Calculated properties

r2SCAN+rVV10 with HSE06 band edges gives Si at the Al position in BaGaAlTe4 in P4/nbm (optimal growth conditions for forming the defect) a formation energy with the Fermi level at midgap of 0.17 eV.

r2SCAN with HSE06 band edges predicts that Pt on Na's site in Na2PtH6 in Fm-3m (in equilibrium with the phases into which the crystal would decompose) has a formation energy with the Fermi level at midgap of 3.65 eV.

r2SCAN+rVV10 with HSE06 band edges gives the Sr self-interstitial in Sr3Te2S in I4/mmm (optimal growth conditions for forming the defect) (remark: further charges may be stable) a formation energy with the Fermi level at midgap of 0.40 eV.

r2SCAN+rVV10 with HSE06 band edges gives La at the Ca position in Ca3In2As4 in Pnnm (Wyckoff site 4g, x = 0.28, y = 0.2, z = 0, growth conditions minimizing the defect's E_form) a formation energy with the Fermi level at midgap of 0.52 eV.

r2SCAN+rVV10 with HSE06 band edges gives Sb vacancy in BiSb3Te6 in Cm (site 2a at 0.19 0 0.4, in the growth that favours it most) a formation energy with the Fermi level at midgap of 0.18 eV.

r2SCAN+rVV10 with HSE06 band edges gives Br on Cl's site in C8H14ClGaN6S2 in P-1 (in equilibrium with the phases into which the crystal would decompose) a formation energy with the Fermi level at midgap of -0.01 eV.

r2SCAN+rVV10 with HSE06 band edges gives the As self-interstitial in ordered InAs0.875P0.125 in F-43m (optimal growth conditions for forming the defect) a formation energy with the Fermi level at midgap of 2.51 eV.

r2SCAN+rVV10 with HSE06 band edges predicts that Ta on Mo's site in 3R-MoSe2 in R3m (in the growth that favours it most) has a formation energy with the Fermi level at midgap of -0.42 eV.